GGA-PBEsol predicts that a neutral Y-on-Zn antisite (Y$_{Zn}$) in Y$_4$ZnN$_3$ (P6$_3$/mmc) (48-atom simulation cell) has a density of states within about 0.4 eV of the Fermi energy of 0.450 states/eV per atom.
r²SCAN+SOC predicts that a Zn atom occupying a Si lattice site (Zn$_{Si}$) (site 5 of 5) in CoPtNi$_2$Si$_5$ (P3m1) (substituted fraction x = 1/20) has a density of states within about 0.4 eV of the Fermi energy of 0.362 states/eV per atom.